First-principles data

r2SCAN on PBEsol geometries gives random substitution of aluminum by cobalt in CoAl intermetallic [Pm-3m] (24% of Al sites or 11.8 defects per 100 total sites, initial magnetic moments parallel) (remark: this functional tends to overestimate metals' moments) a density of states at the Fermi level of 0.41 states/(eV atom).
RPBE on rescaled r2SCAN geometries gives an unsupported Ø 0.76 nm nanowire with [100] axial orientation, made of W [Im-3m] (9-atom repeat unit) a density of states at the Fermi level of 1.12 states/(eV atom).
RPBE on rescaled r2SCAN geometries gives a freestanding (100) thin film (t = 1.26 nm) of nickel silicide NiSi2 [Fm-3m] (9 atomic planes, top and bottom surfaces terminated by silicon) a density of states at the Fermi level of 0.400 states/(eV atom).
PBEsol on rescaled r2SCAN geometries predicts that a free-standing 1.27 nm diameter [111] nanowire of NiAl [Pm-3m] (54 atoms per repeat, as Al27Ni27) has a density of states at the Fermi level of 0.565 states/(eV atom).
DFT (PBEsol) gives randomly placed interstitial H atoms in Al3Sc [Pm-3m] (5.8 per 100 lattice sites, begun on the site that a DFT search chose) (remark: the interstitials may not be on their most stable site) a density of states at the Fermi level of 0.34 states/(eV atom).
LDA on PBEsol geometries predicts that randomly distributed Ti vacancies in titanium carbide TiC [Fm-3m] (6% of Ti sites, equivalent to 2.9 per 100 total lattice sites) has a density of states at the Fermi level of 0.27 states/(eV atom).
DFT (PBEsol) gives randomly distributed Al vacancies in RuAl intermetallic [Pm-3m] (12% of Al sites, equivalent to 6.1 per 100 total lattice sites) (remark: run without spin, though such a defect may be magnetic) a density of states at the Fermi level of 0.87 states/(eV atom).
PBEsol on rescaled r2SCAN geometries predicts that a free-standing 3.13 nm thick (001) film of MoSi2 [I4/mmm] (24 atomic layers, both faces Si-terminated and cut 1.29 Å above the next Mo layer) has a density of states at the Fermi level of 0.173 states/(eV atom).
r2SCAN meta-GGA gives a freestanding (10-10) thin film (t = 0.7 nm) of Ru [P63/mmc] (6 atomic layers, Ru termination top and bottom, bulk-truncated d12 = 0.78 Å) (remark: magnetic here, unlike the bulk, perhaps spuriously; functionals differ widely on its moments) a density of states at the Fermi level of 1.09 states/(eV atom).
LDA on PBEsol geometries gives randomly placed Al vacancies in Al2Ti [Cmmm] (6.2 per 100 lattice sites, or 9% of the Al sites) a density of states at the Fermi level of 0.66 states/(eV atom).
r2SCAN on PBEsol geometries gives random substitution of silicon by carbon in cobalt silicide CoSi [P213] (24% of Si sites, equivalent to 12.0 per 100 total lattice sites) (remark: many defects may have changed form on relaxing; not fully relaxed) a density of states at the Fermi level of 0.27 states/(eV atom).
r2SCAN meta-GGA gives an unsupported Ø 0.55 nm nanowire with [110] axial orientation, made of ruthenium silicide RuSi [Pm-3m] (wire stoichiometry Ru4Si4, 8 atoms in the 1D unit cell) (remark: magnetic here, unlike the bulk, perhaps spuriously) a density of states at the Fermi level of 0.553 states/(eV atom).
RPBE on rescaled r2SCAN geometries predicts that a free-standing 1.53 nm diameter [110] nanowire of IrAl [Pm-3m] (58 atoms per repeat, as Al29Ir29) (remark: functionals differ widely on its moments; its moments gain little, and may vanish with more k-points) has a density of states at the Fermi level of 0.605 states/(eV atom).
PBEsol + non-self-consistent spin-orbit coupling on rescaled r2SCAN geometries gives a freestanding (110) thin film (t = 3 nm) of Ir [Fm-3m] (number of atomic layers N = 22) a density of states at the Fermi level of 1.01 states/(eV atom).
RPBE on rescaled r2SCAN geometries predicts that an unsupported Ø 1.03 nm nanowire with [001] axial orientation, made of tungsten silicide WSi2 [I4/mmm] (wire stoichiometry W16Si32, 48 atoms in the 1D unit cell) has a density of states at the Fermi level of 0.475 states/(eV atom).
PBEsol on rescaled r2SCAN geometries predicts that an unsupported Ø 0.45 nm nanowire with [100] axial orientation, made of Al [Fm-3m] (4-atom repeat unit) (remark: run without spin, though it may be magnetic) has a density of states at the Fermi level of 0.675 states/(eV atom).
RPBE on rescaled r2SCAN geometries gives a freestanding (110) thin film (t = 0.57 nm) of CuAl2 intermetallic [I4/mcm] (5-layer slab, Al-terminated on both sides, outermost Al–Al interlayer spacing 1.35 Å before relaxation, ordered O adlayer on the top surface at 4.9 atoms/nm²) a density of states at the Fermi energy per conductor atom of 0.252 states/(eV atom).
r2SCAN on PBEsol geometries gives random substitution of nickel by aluminum in Ni2Al3 intermetallic [P-3m1] (8% of Ni sites, equivalent to 3.0 per 100 total lattice sites) a density of states at the Fermi level of 0.23 states/(eV atom).
RPBE on rescaled r2SCAN geometries gives a free-standing 0.51 nm thick (10-10) film of WC [P-6m2] (4 atomic layers, unlike faces with the top one C-terminated) (remark: functionals differ widely on its moments) a density of states at the Fermi level of 0.821 states/(eV atom).
LDA on PBEsol geometries gives amorphous solid TiSi (prepared by the melt-quenching technique) (remark: a learned potential made the glass) a density of states at the Fermi level of 0.66 states/(eV atom) and an energy above the Pnma crystal of 0.274 eV/atom.
RPBE on rescaled PBEsol geometries gives a freestanding (100) thin film (t = 2.94 nm) of Pt [Fm-3m] (number of atomic layers N = 15) a density of states at the Fermi level of 2.28 states/(eV atom).
RPBE on rescaled r2SCAN geometries gives a free-standing 0.46 nm thick (111) film of Mo3Si [Pm-3n] (7 atomic layers, both faces Si-terminated) a density of states at the Fermi level of 1.01 states/(eV atom).
PBEsol on rescaled r2SCAN geometries gives a freestanding (110) thin film (t = 1.17 nm) of Nb [Im-3m] (number of atomic layers N = 5) a density of states at the Fermi level of 1.31 states/(eV atom).
DFT (PBEsol) predicts that site-exchange disorder in titanium silicide TiSi2 [Cmcm] (long-range order parameter S = 0.50, with 1 fully ordered and 0 fully disordered) (remark: the lattice partly rebuilt itself on relaxing; a cell changed shape, which a film might not allow) has a density of states at the Fermi level of 0.51 states/(eV atom) and a ΔE per atom with respect to the ideal crystal of 0.301 eV/atom.